- LuCu$_{2}$ [Fd$\bar{3}$m, cubic]: SevenNet-l3i5 (machine-learned potential) ΔH$_{f}$ -0.2 eV per atom
- Mg$_{7}$Ga [P$\bar{6}$m2, hexagonal]: BEEF-vdW calculated band-gap energy 0.0 eV